## 2H-SiC in P63mc, started as wurtzite
GFN1-xTB (tight binding) results
energy relative to the P3m1 phase: 21.96 meV atom⁻¹